{"formula": "AlLaS3", "sg": "Pm-3m", "xc": "SevenNet-l3i5 (machine-learned potential)", "heat of formation [eV per atom]": -1.43}
{"formula": "SnCd2Pb2Se5", "sg": "P1", "xc": "MACE-MPA-0 (machine-learned potential)", "average volume per atom [Å³ per atom]": 27.0}
{"formula": "ZnCd3Se3Te", "sg": "Pm", "xc": "MACE-MPA-0 (machine-learned potential)", "average volume per atom [Å³ per atom]": 30.0}
{"formula": "PtAgKF6", "sg": "P312", "case": "+1% equibiaxial strain in (0001)", "xc": "DFT (PBEsol)", "calculated min. direct gap [eV]": 2.124}
{"formula": "Sn2CoSrGe", "sg": "I4mm", "xc": "PET-OMat-S (machine-learned potential)", "bulk modulus B_0 [GPa]": 63}
{"formula": "AgAu", "sg": "I41/amd", "case": "optimized from an orthorhombic Fddd starting geometry", "xc": "DFT (r2SCAN)", "single-crystal elastic constant C13 [GPa]": 119.5, "single-crystal elastic constant C33 [GPa]": 149.2, "single-crystal elastic constant C44 [GPa]": 44.69, "total energy with respect to the I41/amd structure [meV per atom]": 0.000, "Poisson's ratio (Hill)": 0.395, "longitudinal sound velocity v_l (polycrystalline) [km/s]": 3.387}
{"formula": "Cu2SrO2", "sg": "I41/amd", "xc": "HSEsol", "calculated electronic band gap [eV]": 3.12, "measured": "band gap = 3.3 eV (tetragonal, direct)"}
{"formula": "PdSiTe", "sg": "Pca21", "xc": "SCAN", "remark": "doubtful: it includes the strain energy of another functional's geometry", "heat of formation [eV per atom]": -0.34}
{"formula": "BiYCs2S4", "sg": "P2/m", "xc": "vdW-DF3-opt2", "average volume per atom [Å³ per atom]": 29.3}
{"formula": "CdSe", "sg": "P42/mnm", "case": "+3% equibiaxial strain in (100)", "xc": "hybrid DFT (HSE06)", "unit-cell edge length c [Å]": 4.500, "ρ [g/cm³]": 5.148, "⟨d_NN⟩ [Å]": 2.666, "shortest Cd–neighbor distance in the first coordination shell [Å]": 2.666, "longest Cd–X distance (X = first-shell neighbor) [Å]": 2.733, "lattice strain perpendicular to the (100) planes [%]": -4.697, "measured": "unstrained CdSe (P63mc): density = 5.74 g/cm³ (300 K)"}
{"formula": "Mg2HfGeO6", "sg": "R3", "case": "+3.6% uniaxial strain along [0001], other dimensions held", "xc": "SCAN", "calculated electronic band gap [eV]": 4.45}
{"formula": "Ag2SbInSe4", "sg": "Ama2", "xc": "B1WC", "calculated min. direct gap [eV]": 1.026}
{"formula": "SnCd5Ca5Li", "sg": "Imm2", "xc": "DFT (PBEsol)", "calculated electronic band gap [eV]": 0.00}
{"formula": "TaFe", "sg": "Pm-3m", "case": "spins up-up-down-down", "xc": "DFT (r2SCAN)", "electronic DOS in a window of about ±0.4 eV centered on the Fermi energy [states/eV per atom]": 0.839, "maximum local spin moment [μ_B]": 1.561}
{"formula": "Fe5Sn", "sg": "P-3m1", "xc": "DFT-LDA", "electronic DOS in a window of about ±0.2 eV centered on the Fermi energy [states/eV per atom]": 0.894, "spin polarisation near the Fermi level [%]": -21.58, "maximum local spin moment [μ_B]": 2.361}
{"formula": "AlHg2RbTe4", "sg": "I222", "xc": "rSCAN", "remark": "doubtful: it includes the strain energy of another functional's geometry", "heat of formation [eV per atom]": -0.58}